elementary step MoCl5* + B* ⟶ MoCl4* + BCl* on B-precovered Mo(321) at 16.2 B per nm², 1.11 nm² cell by rev-vdW-DF2 (remark: this method missed its lab check on clean surfaces' barriers; the search may have missed a lower arrangement of the layer; the clean surface was searched harder than the layer) -> TS energy shift, covered minus clean surface, gas-referenced 2.42 eV